monoclinic ordered Sr₁.₅Ca₁.₅Sn₅ (C2, #5); r²SCAN; D(E) averaged from about 0.4 eV below to about 0.4 eV above EF: 0.372 states/eV per atom
tetragonal Co₂CrNPt (P4/mmm, #123); GGA-PBEsol (remark: doubtful); orbital moment of the most magnetic element: 0.124 Bohr magnetons
MgHg2Te3 (P-3m1), on the lattice of CdHg2Te3; HSE; theoretical band gap Eg: 0.0 eV
rhombohedral ordered In₀.₅Ga₀.₅F₃ (R3̄, #148); AM05; electron effective mass: 0.51 mₑ